## orthorhombic AlIn₃Sc₂N₆ (space group Fmmm), Fmmm order with 67% unlike pairs
RPBE results
mean electron effective mass: 0.13 m_e

## alpha-sodium disulfide, -1% biaxial strain in the (0001) plane
PBE results
mean electron effective mass: 0.38 m_e

## orthorhombic ordered Mg₀.₅Zn₀.₅Se (space group Pmc2₁)
r²SCAN results
mean electron effective mass: 0.18 m_e

## RbPb2I5 (space group I4/mcm), at 2 GPa
PBEsol results
mean electron effective mass: 0.36 m_e

## SiGe5N8 (space group Pm), -3% biaxial strain in the (010) plane
PBEsol results
mean electron effective mass: 0.32 m_e

## Ga3Al2P3As2 (space group R3m), +1.5% shear strain between [0001] and [1-100]
PBEsol results
mean electron effective mass: 0.35 m_e

## orthorhombic SnO₂ (stannic oxide) (space group Pccn)
r²SCAN results
mean electron effective mass: 0.22 m_e
experiment: SnO2 (P42/mnm): electron mass 0.3 m_e (density-of-states)

## trigonal Sc₂BiLaO₆ (space group P3̄m1), on the lattice of LaYSc2O6
r²SCAN results
mean electron effective mass: 0.53 m_e

## InGa2P3 (space group I-4m2), +2.25% shear strain between [100] and [001]
GLLB-SC results
remark: doubtful
mean electron effective mass: 0.14 m_e

## orthorhombic PbAg₂GeTe₄ (space group Ama2), -1.6% biaxial strain in the (001) plane
r²SCAN results
mean electron effective mass: 0.84 m_e

## trigonal TiSiC₂ (space group P3m1)
revPBE results
mean electron effective mass: 0.93 m_e

## LiHTa2O6 (space group R3)
vdW-DF results
mean electron effective mass: 1.51 m_e

## α-PbF2 (space group Pnma)
r²SCAN results
remark: doubtful
mean electron effective mass: 0.94 m_e

## LiNbO3-type magnesium metasilicate, +2.4% biaxial strain in the (0001) plane
r²SCAN results
mean electron effective mass: 0.41 m_e

## orthorhombic LiNa₂S₃ (space group Amm2)
PBEsol results
mean electron effective mass: 0.33 m_e

## tetragonal NbPO₅ (niobium oxide phosphate) (space group P4/nmm)
PBEsol results
mean electron effective mass: 1.51 m_e